Crystal  Case  Functional  Remark  Result
non-crystalline In–Ga–Zn oxide with [In]:[Ga]:[Zn] = 4:1:1  In atom (bonded to 5 O; to 6 O without the defect; 3.47 Å from the defect) at interstitial H (charge -1; as H on metal; nearest metals Zn at 1.7 Å, In at 1.9 Å, In at 3.1 Å, Zn at 3.2 Å and In at 3.2 Å)  LAK on r²SCAN geometries  such values missed their lab check, which had only other elements; a learned potential made the glass; usually not the lowest form at this charge  ¹¹⁵In nuclear quadrupole coupling constant (C_Q) 240 MHz
non-crystalline In–Ga–Zn oxide with [In]:[Ga]:[Zn] = 10:1:1  In atom (bonded to 6 O at 2.10 to 2.44 Å), defect-free quenched configuration #7  r²SCAN with semicore states  such values missed their lab check, which had only other elements; a learned potential made the glass; the sign means little, as η is near 1  ¹¹⁵In nuclear quadrupole coupling constant (C_Q) 154 MHz
amorphous In-Ga oxide (In:Ga = 1:2)  In atom (bonded to 5 O; 3.81 Å from the defect) at an O vacancy (charge +2; the missing O was bonded to 1 In and 2 Ga; nearest metals Ga at 2.0 Å, Ga at 2.1 Å, In at 2.2 Å, Ga at 3.3 Å and Ga at 3.5 Å)  r2SCAN  such values missed their lab check, which had only other elements; a learned potential made the glass  ¹¹⁵In nuclear quadrupole coupling constant (C_Q) -188 MHz; η (EFG) 0.89
amorphous In-Zn oxide (In:Zn = 2:1)  In atom (bonded to 5 O at 2.04 to 2.18 Å), defect-free, quenched sample 5  r²SCAN with semicore states  such values missed their lab check, which had only other elements; a learned potential made the glass; the sign means little, as η is near 1  ¹¹⁵In nuclear quadrupole coupling constant (C_Q) 208 MHz
non-crystalline In–Ga–Zn oxide with [In]:[Ga]:[Zn] = 3:1:1  In atom (bonded to 5 O at 2.11 to 2.26 Å), defect-free quenched configuration #6  r²SCAN with semicore states  such values missed their lab check, which had only other elements; a learned potential made the glass  ¹¹⁵In nuclear quadrupole coupling constant (C_Q) 370 MHz
a-InZnO (In:Zn = 5:1)  In atom (bonded to 5 O; 3.48 Å from the defect) at an O vacancy holding two H (charge 0; as two H on metals; the missing O was bonded to 2 In and 1 Zn; nearest metals Zn at 1.9 Å, In at 2.2 Å, In at 2.4 Å, Zn at 3.2 Å and In at 3.4 Å)  LAK on r²SCAN geometries  such values missed their lab check, which had only other elements; a learned potential made the glass; the structure isn't a minimum in HSE06  ¹¹⁵In nuclear quadrupole coupling constant (C_Q) 304 MHz
a-InZnO (In:Zn = 1:5)  In atom (bonded to 6 O; 3.91 Å from the defect) at interstitial H (charge -1; as H on metal; nearest metals Zn at 1.7 Å, Zn at 1.7 Å, Zn at 2.9 Å, Zn at 3.1 Å and Zn at 3.2 Å)  HSE06 on r²SCAN geometries  such values missed their lab check, which had only other elements; a learned potential made the glass; usually not the lowest form at this charge  ¹¹⁵In nuclear quadrupole coupling constant (C_Q) 147 MHz
non-crystalline In–Ga–Zn oxide with [In]:[Ga]:[Zn] = 3:2:1  In atom (bonded to 6 O; 3.22 Å from the defect) at an O vacancy holding one H (charge -1; as H on metal; the missing O was bonded to 2 In and 1 Ga; nearest metals Ga at 1.7 Å, In at 1.8 Å, In at 2.2 Å, Ga at 3.1 Å and Ga at 3.4 Å)  HSE06 on r²SCAN geometries  such values missed their lab check, which had only other elements; a learned potential made the glass; it may ionize in a larger cell; metals trap two of the electrons, and in HSE06 such forms are almost never as stable as charge +1  ¹¹⁵In nuclear quadrupole coupling constant (C_Q) -253 MHz
non-crystalline In–Ga–Zn oxide with [In]:[Ga]:[Zn] = 2:1:3  In atom (bonded to 6 O at 2.15 to 2.30 Å), defect-free quenched configuration #4  r²SCAN with semicore states  such values missed their lab check, which had only other elements; a learned potential made the glass  ¹¹⁵In nuclear quadrupole coupling constant (C_Q) 186 MHz
a-InZnO (In:Zn = 1:2)  In atom (bonded to 5 O and 1 H; to 6 O without the defect; 1.95 Å from the defect) at interstitial H (charge -1; as H on metal; nearest metals Zn at 1.7 Å, In at 2.0 Å, Zn at 2.7 Å, In at 2.8 Å and Zn at 2.9 Å)  HSE06 on r²SCAN geometries  such values missed their lab check, which had only other elements; a learned potential made the glass; usually not the lowest form at this charge; includes a lasting rearrangement of the glass  ¹¹⁵In nuclear quadrupole coupling constant (C_Q) 109 MHz
non-crystalline In–Ga–Zn oxide with [In]:[Ga]:[Zn] = 1:2:1  In atom (bonded to 5 O at 2.04 to 2.19 Å), defect-free quenched configuration #8  r²SCAN with semicore states  such values missed their lab check, which had only other elements; a learned potential made the glass  ¹¹⁵In nuclear quadrupole coupling constant (C_Q) 326 MHz
a-InZnO (In:Zn = 1:1)  In atom (bonded to 5 O; to 4 O without the defect; 2.60 Å from the defect) at interstitial H (charge +1; as a hydroxyl; nearest metals Zn at 2.5 Å, In at 2.6 Å, In at 2.6 Å, In at 2.7 Å and In at 3.1 Å)  r2SCAN  such values missed their lab check, which had only other elements; a learned potential made the glass; includes a lasting rearrangement of the glass  ¹¹⁵In nuclear quadrupole coupling constant (C_Q) 199 MHz; η (EFG) 0.73